We ran r2SCAN+rVV10 on Rb3LiPu2Se6 in C2/m and found that its nearest neighbours (Pu–Se) is 2.83 Å, its nearest neighbours (Li–Se) is 2.90 Å and its nearest neighbours (Rb–Se) is 3.40 Å. We ran r2SCAN on Ba2YSn2F11 in P3_2 and found that its nearest neighbours (Sn–F) is 2.07 Å, its nearest neighbours (Y–F) is 2.16 Å and its nearest neighbours (Ba–F) is 2.58 Å. We ran r2SCAN on TiNbGe in P-62m and found that its nearest neighbours (Ti–Ge) is 2.52 Å and its nearest neighbours (Nb–Ge) is 2.75 Å. We ran r2SCAN on La2Pd3PtGa4 in P-4m2 and found that its nearest neighbours (Pd–Ga) is 2.50 Å, its nearest neighbours (Pt–Ga) is 2.54 Å and its nearest neighbours (La–Pd) is 3.34 Å.